Simulation summary

compound	system	functional	remark	E$_{form}$ (E$_F$ at midgap) [eV]	preferred defect charge q with the electron chemical potential at mid-gap [e]
monoclinic ZrO$_2$	Ni dopant on a Zr site ($\mathrm{Ni_{Zr}}$), Δμ$_i$ = 0 for all elements, relative to the elemental phases	rev-vdW-DF2 with HSE06 band edges	not checked against measurements	9.06	-2